Computed values

With RPBE on rescaled rev-vdW-DF2 geometries, we obtain for inward migration of atomic nitrogen at the (0001) surface of ruthenium (N coverage 5.2 nm⁻² (3 per cell), least strongly bound atom, lowest-energy subsurface site at depth ≤ 2.15 Å → lowest-energy site at depth 2.15–4.3 Å, others stay on the surface) (remark: not checked against measurements) an E_a (overall, without ZPE) of 1.60 eV.

Calculations on inward migration of atomic carbon at the (100) surface of palladium (1.6 × 10¹⁴ C atoms/cm², from the preferred adsorption site to the preferred site up to 2.15 Å below the surface) with r²SCAN+rVV10 + harmonic transition-state theory on rescaled rev-vdW-DF2 geometries and vibrations yield a log10 k (k in s⁻¹) at 200 °C of -2.3, a log10 k (k in s⁻¹) at 300 °C of 0.4 and a log10 k (k in s⁻¹) at 400 °C of 2.2.

With PBEsol, we obtain for rock salt Zn0.67Mg0.33O with uncompensated vacancies on 2.08% of the O sites (cell and ions relaxed to zero stress, single Zn32Mg16O47 SQS cell) (remark: not checked against measurements) a lattice parameter a of 4.245 angstrom.

With r²SCAN + Landauer transport, we obtain for the Σ5 (110)/(7-10)[001] asymmetric tilt grain boundary in bcc Ta (remark: this method missed its lab check; may depend on the cell's size) a specific resistance of 0.831 fΩ m², a mean electron reflectance with the (110) grain as the incident side of 58.4 %, a mean electron reflectance with the (7-10) grain as the incident side of 59.9 % and a Landauer conductance per unit area of 0.7118 ×10¹⁵ S/m².

Calculations on the gas-phase reaction Ga(OEt) → GaH + MeCHO with ωB97M-V//PBE0-D3(BJ) (remark: not checked against measurements; the saddle lies below the separated products) yield an enthalpy of activation at 298 K (one step) of 162.1 kJ mol⁻¹, a Gibbs free energy of activation at 298 K and 1 bar (one step) of 157 kJ mol⁻¹, a Gibbs free energy of activation at 500 K and 1 bar (one step) of 153 kJ mol⁻¹ and a Gibbs free energy of activation at 700 K and 1 bar (one step) of 149 kJ mol⁻¹.

With transition-state theory with Eckart tunneling on ωB97M-V//ωB97X-D3(BJ), we obtain for gas-phase ligand exchange between SiH2I2 and Al(CH3)3 to form SiH2ICH3 and Al(CH3)2I (remark: not checked against measurements) a base-10 logarithm of the limiting high-pressure rate constant k_∞ in cm³ molecule⁻¹ s⁻¹ at 100 °C of -25.8, a base-10 logarithm of the limiting high-pressure rate constant k_∞ in cm³ molecule⁻¹ s⁻¹ at 200 °C of -23.5, a base-10 logarithm of the limiting high-pressure rate constant k_∞ in cm³ molecule⁻¹ s⁻¹ at 300 °C of -22.0 and a base-10 logarithm of the limiting high-pressure rate constant k_∞ in cm³ molecule⁻¹ s⁻¹ at 400 °C of -20.9.

With PBEsol + Boltzmann transport with a constant mean free path, we obtain for CaRhIn4 (Pmma) (r2SCAN-optimized geometry with lattice parameters b < c < a) (remark: the same calculation in r2SCAN missed its lab check) an apparent carrier concentration from the magnitude of the mean Hall coefficient at 295 K of 0.860 ×10²² cm⁻³ and a Hall mobility at 295 K divided by the mean free path in nm of 2.53 cm2/V·s.

With r²SCAN+rVV10, we obtain for HCl/a-HfO2 (coverage 2.5 nm⁻², clean starting surface) (1.20 nm² supercell) (remark: a rebuilt layer, which a real surface needn't reach; one patch of a glass that a learned potential made) a vacuum level shift relative to the unmodified surface, referenced to the electrostatic potential deep in the slab of -0.04 eV.